We ran r2SCAN on TlTi₂C MAX phase and found that its shear elastic modulus is 97 GPa and its Young's modulus is 234 GPa.
We ran r2SCAN on rhombohedral TiZr₂Sc₅N₈ (R-3m) and found that its shear elastic modulus is 176 GPa and its Young's modulus is 422 GPa.
When WTeSe (P63mc) is calculated with r²SCAN+rVV10, the shear elastic modulus is 36 GPa and the Young's modulus is 86 GPa.
We ran r²SCAN+D4 on orthorhombic LaAsS (Pnma) and found that its shear elastic modulus is 49 GPa and its Young's modulus is 123 GPa.
When tetragonal ZnSrSbAs (I4/mmm) is calculated with r²SCAN+rVV10, the shear elastic modulus is 34 GPa and the Young's modulus is 82 GPa.
When rhombohedral AuPt₂Ba (R-3m) is calculated with PBEsol, the shear elastic modulus is 29 GPa and the Young's modulus is 77 GPa.
When monoclinic Se₅S (C2) is calculated with r2SCAN, the shear elastic modulus is 7 GPa and the Young's modulus is 18 GPa.
We ran r2SCAN on rhombohedral Ga₂Zn₁₅Y₂ (R-3m) and found that its shear elastic modulus is 63 GPa and its Young's modulus is 154 GPa.
When trigonal Mg₈CaB₁₂O₃ (P3m1) is calculated with r2SCAN, the shear elastic modulus is 119 GPa and the Young's modulus is 283 GPa.
We ran r2SCAN on tetragonal CdHg₃Mg₄Li₈P₈ (P-4) and found that its shear elastic modulus is 41 GPa and its Young's modulus is 100 GPa.
When tetragonal InCu₃S₄ (I-42m) is calculated with r²SCAN+rVV10, the shear elastic modulus is 21 GPa and the Young's modulus is 58 GPa.
We ran r2SCAN on orthorhombic ZrAsTe (Immm) and found that its shear elastic modulus is 45 GPa and its Young's modulus is 112 GPa.
When rhombohedral AlInAs₂ (R3m) is calculated with r²SCAN+rVV10, the shear elastic modulus is 35 GPa and the Young's modulus is 90 GPa.
When rhombohedral HfCaO₃ (R3c) is calculated with r2SCAN, the shear elastic modulus is 86 GPa and the Young's modulus is 221 GPa.
We ran r²SCAN+U on monoclinic NiPbO₂ (C2/c) and found that its shear elastic modulus is 14 GPa and its Young's modulus is 35 GPa.
When trigonal RbCs₂H₃ (P-3m1) is calculated with r2SCAN, the shear elastic modulus is 10 GPa and the Young's modulus is 24 GPa.